DFT results

compound	space group	case	functional	result
tetragonal Sn3CGe2	P-4m2, No. 115	-	PET-OMAD-S (machine-learned potential)	average volume per atom 23.7 Å^3/atom
V2Se	P4/nmm	+0.8% uniaxial strain along [001]	TASK	calculated band gap 0.00 eV
monoclinic lead magnesium zinc selenide PbMg2ZnSe4	Pm, No. 6	-	SevenNet-l3i5 (machine-learned potential)	min. optical phonon freq. at Γ (imag. as negative) 20.30 cm^-1
tetragonal Zr6OsNi intermetallic	I4/mmm, No. 139	-	WC	density of states within about 0.2 eV of the Fermi energy 1.000 states/eV per atom